hexagonal CdIn2SiO6 (P-6m2) was studied in r2SCAN+rVV10, where its cell volume per atom equals 13 Å^3/atom.